Computed values

Compound  System  Functional  Remark  Result
a-HfO2 (6.7 OH/nm²)  reaction [C4H10O3Si]H* + HfCl4 → [C4H10O3Si]HfCl3* + HCl at a full inhibitor layer of butyltrihydroxysilane (bound by Si(nBu)(OH)3 + OH* → SiC4H11O3* + H2O; 4.2 per nm²), less one molecule per cell,, 1.19 nm² cell  r²SCAN+rVV10  an unconfirmed saddle; one patch of a glass that a learned potential made; the reference layer relaxed to a lower form  QTAIM charge of the reacting O atom at the transition state -1.46 e; QTAIM charge of the reacting H atom at the transition state 0.48 e; QTAIM charge of the reacting Hf atom at the transition state 2.48 e; QTAIM charge of the reacting Cl atom at the transition state -0.52 e
a-SiO2 (4.1 OH/nm²)  reaction O-[C3H9Si]* + AlHMe2 → O-AlHMe* + [C3H9Si]Me (AlHMe2 = hydridodimethylaluminium) at a full inhibitor layer of (dimethylamino)trimethylsilane (bound by SiMe3(NMe2) + H* → SiC3H9* + C2H7N; 2.8 per nm²), less one molecule per cell,, 1.45 nm² cell  r²SCAN+rVV10  one patch of a glass that a learned potential made; the slab has a lower form  QTAIM charge of the reacting O atom at the transition state -1.72 e; QTAIM charge of the reacting Si atom at the transition state 2.88 e; QTAIM charge of the reacting Al atom at the transition state 2.43 e; QTAIM charge of the reacting C atom at the transition state -0.76 e